BCl<sub>3</sub> on bare C-type (bixbyite) Y<sub>2</sub>O<sub>3</sub>(111), non-dissociative adsorption, θ = 0.52 nm⁻²; r²SCAN+rVV10 (remark: at best metastable, as a reacted form is lower in r2SCAN+rVV10); shortest bond from adsorbate Cl to surface Y 2.76 Å; shortest bond from adsorbate B to surface O 1.37 Å; largest change in B-Cl bond length on adsorption 0.293 Å